First-principles data

Rb2SeCl3I3 [R3m], under 2 GPa by GGA-PBEsol => lattice parameter a 7.428 Å, lattice constant c 17.49 Å, ρ 4.393 g cm⁻³, mean nearest-neighbour distance 2.795 Å, shortest Cl–neighbor distance in the first coordination shell 2.457 Å, maximum first-shell bond length around chlorine 2.457 Å
Ni3In2PBr [R3m], under biaxial strain of -1% in the (0001) plane by PET-OMat-S (machine-learned potential) => strain-induced change in total energy 1.337 meV atom⁻¹, average in-plane stress (tensile positive) -1.305 GPa
HfSnO4 [I4_1md] by GGA-PBEsol => calculated bandgap 1.96 eV
Li2TiMoO6 [P4/mmm] by AM05 => V/N 11.2 A^3/atom
In3Ga2AlN6 [P3m1], +3% uniaxial strain along [11-20] by GGA-PBEsol => V/N 13.4 A^3/atom
rhombohedral lanthanum gallate [R-3c], under biaxial strain of +1.5% in the (0001) plane by GGA-PBEsol => ε_⊥ (normal to the (0001) plane) -0.991 %
Ta2NbWO8 [C2/m], +2.4% (001) biaxial strain, out-of-plane dimension fixed by GGA-PBE => density of states N(E) averaged over approximately E_F ± 0.4 eV 0.501 states/eV per atom, average in-plane stress (tensile positive) 11.53 GPa
CdMnTe2 [P-4m2] by LDA+U => magnetic moment per atom 0.00 μB/atom
rutile-type zirconia [P4_2/mnm] by r2SCAN meta-GGA (remark: doubtful: it includes the strain energy of another functional's geometry) => formation energy per atom -3.74 eV/atom; vs lab value: ZrO2 (phase not stated): formation enthalpy = -258.2 kcal/mol (298 K)
V5CN4 [R-3m] by GGA-PBEsol => V/N 8.5 A^3/atom
In2Ga5P7 [R3m], [1-100] axis strained uniaxially by +1.5% by GGA-PBEsol => V/N 21.7 A^3/atom
KScHf2O6 [Amm2], under 5 GPa by GLLB-SC => effective mass of electrons 2.26 m0
CoAgCu [P3m1] by r2SCAN meta-GGA => magnetic moment per atom 0.00 μB/atom
Pt4S4SeTe3 [R3m] by rSCAN => effective mass of electrons 0.37 m0
2H-silicon by GGA-PBEsol => ρ 2.328 g cm⁻³, mean nearest-neighbour distance 2.348 Å, lattice parameter a 3.826 Å, lattice constant c 6.322 Å, ⟨d⟩ from the Si site to its 4 NNs 2.352 Å; vs lab value: a = 3.8, c = 6.28 Å (δ-Si, α-La type, decompressed from β-Si); Si (diamond type, Fd-3m): density = 2.33 g/cm³
Zr3Al3C5 [P6_3/mmc], under biaxial strain of -3.6% in the (11-20) plane by PET-OMat-S (machine-learned potential) => strain-induced change in total energy 43.42 meV atom⁻¹, average in-plane stress (tensile positive) -16.49 GPa
Co2Zn2Ta2O9 [P-3c1] by r2SCAN meta-GGA => largest atomic spin magnetic moment 2.670 μ_B
nickel by GGA-PBE => magnetic moment per atom 0.64 μB/atom; vs lab value: saturation moment per atom = 0.616 μB (extrapolated to 0 K)
In6TeS5, two-dimensional (2D) nanosheet, uniaxial Δa/a_0 = -0.75%, with a the shortest lattice vector by GGA-PBEsol => mean nearest-neighbour distance 2.539 Å, height difference Δz between the highest and lowest atoms 5.515 Å, shortest S–neighbor distance in the first coordination shell 2.505 Å, maximum first-shell bond length around sulfur 2.529 Å, lateral strain ε_lat (in-plane) 0.223 %
TiSiO4 [Pmma] by HSE06 hybrid DFT => calculated lowest direct band-gap energy E_dir 4.902 eV
Na2FBr [Pmmn], -2.4% (100) biaxial strain, out-of-plane dimension fixed by CHGNet 0.3.0 (machine-learned potential) => strain-induced change in total energy 5.669 meV atom⁻¹, average in-plane stress (tensile positive) -1.806 GPa
SnGe3Se4, two-dimensional (2D) nanosheet, -0.8% in-plane biaxial strain by PBE+SOC => effective mass of electrons 0.18 m0
Ta3W3N4 [P4mm], +1.5% uniaxial strain along [001] by optB88-vdW => calculated bandgap 0.00 eV
HgMnTe2 [P-4m2] by GGA-PBEsol (remark: not the ground state) => largest atomic spin magnetic moment 4.280 μ_B